Computed values

Sn4NiLu in No. 65 by r2SCAN -> energy of formation -0.27 eV/atom